Simulation summary

| formula | case | theory | remark | passivation reaction energy (negative if exothermic) exchanging atoms with grey As and graphite (Fermi level at mid-gap of 4H-SiC) [eV] |
|---|---|---|---|---|
| As substituting for the C atom at a dangling-bond site (three Si back bonds) near the interface between SiO2 and the polar faces of 4H-SiC | 1.0 Å into the 4H-SiC from interface 2, the C face, (000-1), of 4H-SiC against SiO2 | HISS | one site in one model; not checked against measurements | -0.40 |